Simulation summary

Ta4CP (C2/m, no. 12) was studied in SevenNet-0 (machine-learned potential) (remark: doubtful: it relaxed to a cell whose proportions differ from the given one's by over 8%), where its bulk modulus equals 148 GPa.
Within GGA-PBEsol, Al5As4Sb (Imm2, no. 44) is found to have a bulk modulus of 68 GPa.